Computed values

With PBEsol, we obtain for the Co2TbB2 (100) surface (I4/mmm) (film thickness 3.5 Å) (remark: not the ground state) a surface formation energy of 2.76 J/m². With HISS, we obtain for the Z-phase CrNbN (101) surface (film thickness 8.3 Å) (remark: doubtful: it includes the strain energy of another functional's geometry) a surface formation energy of 4.02 J/m². With OFR2, we obtain for the (100) surface of TaCo2Ni (I-4m2) (9.0 Å film) (remark: doubtful: it includes the strain energy of another functional's geometry) a surface formation energy of 3.04 J/m². Calculations on the Ag3Pd5 (110) surface (Fmmm) (film thickness 6.8 Å) with EAM (force field) yield a surface formation energy of 1.26 J/m². Calculations on the Cr2W3V3 (010) surface (Immm) (film thickness 8.5 Å) with PET-OMat-S (machine-learned potential) yield a surface formation energy of 2.96 J/m². Calculations on the IrFe3 (100) surface (Pmmn) (film thickness 4.0 Å) with PBEsol yield a surface formation energy of 2.93 J/m². Calculations on the (100) surface of Ni3GeSe4 (I-42m) (5.4 Å film) with r2SCAN yield a surface formation energy of 0.52 J/m². With HSEsol, we obtain for the Pd3Sc2Y (110) surface (P4/mmm) (film thickness 4.7 Å) (remark: doubtful: it includes the strain energy of another functional's geometry) a surface formation energy of 1.21 J/m².